First-principles data

Q: What does r2SCAN give for Pd6InCd2MgSi2 (R3m) (remark: doubtful: the cell and its end members may not have kept one structure)?
A: The mixing enthalpy with respect to R3m MgCdPd3Si and R3m CdInPd3Si is 0.314 meV/atom.